a-InGaZnO$_4$, In atom (bonded to 5 O; to 6 O without the defect; 2.33 Å from the defect) at an O vacancy (charge +2; the missing O was bonded to 1 In, 2 Ga and 1 Zn; nearest metals Ga at 2.2 Å, Ga at 2.2 Å, In at 2.3 Å, Zn at 2.7 Å and In at 3.3 Å)
functional: DFT-r2SCAN
remark: not checked against measurements; a learned potential made the glass; without the cell's charged background, about 0.2 eV higher per unit of positive charge; with the core hole its sign may differ
In 1s XPS binding energy shift (initial-state approximation) referenced to the mean of all In sites in the defect-free film: 0.45 eV
initial-state In 1s core-level binding energy shift relative to the same atom in the defect-free structure: 0.41 eV